DFT results

Formula, Case, Functional, Remark, Adsorption energy penalty vs. the clean surface (positive = weaker binding) [eV]
CH3CH2OH on CH3-precovered Ru(0001) (5.9 CH3/nm²), in-plane cell area 1.02 nm², r²SCAN+rVV10//rev-vdW-DF2, the same calculation in rev-vdW-DF2 missed its lab check on clean surfaces; it binds differently on the clean surface, 0.45